## monoclinic NbTa3O10 in Pm
PBE results
remark: doubtful: it includes the strain energy of another functional's geometry
energy of mixing ΔE_mix (reference states: Ta2O5 and Nb2O5, both in space group Pmmn): 1.974 meV/atom